DFT results

- zinc-blende GaAs (F-43m), (110) surface, 8.0 Å film: PBE+D3(BJ) electron affinity 3.92 eV [expt.: electron affinity 4.07 eV (single crystal, (110) face, photoelectric threshold minus gap)]